DFT results

## MgHgBeTe3 (space group Imm2)
GAM results
hole mass (harmonic mean over directions): 0.221 m_e